Computed values

RPBE gives Si diffusion along the coincidence interface of Rh(111) with N-terminated TiN(111) (matched at 16:13 surface cells, rotated by 13.9°, TiN strained by -0.4% and -0.4%) (remark: the same calculation in r2SCAN missed its lab check; an idealized interface) an energy penalty for substitutional occupancy by Si relative to its most stable state there of 0.00 eV and an energy of substitutional Si paired with an Rh-site vacancy, relative to the lowest-energy Si state there of 0.23 eV. DFT-PBEsol predicts that Si diffusion along the Σ5 (001) twist grain boundary in bcc W (remark: the same calculation in r2SCAN missed its lab check) has an energy penalty for substitutional occupancy by Si relative to its most stable state there of 0.00 eV and a relative stability of the Si interstitial/interstitialcy (energy above the lowest-energy Si state there) of 0.71 eV.